{"compound": "m-hafnium(IV) oxide", "system": "oxygen self-interstitial paired with an oxygen self-interstitial (O_i–O_i), charge -1, spin 1/2, about C1 symmetry, nucleus: Hf with 7 O at 2.05 to 2.25 Å, 3.02 Å from the atom with the most spin", "method": "DD-PBE0 on HSE06 geometries", "remark": "this charge is never the stable one; the isotropic part lacks core polarization", "¹⁷⁷Hf Fermi contact hyperfine interaction [MHz]": -11.0, "¹⁷⁷Hf dipolar HFC A_dip (A∥ = A_iso + 2A_dip) [MHz]": -0.37}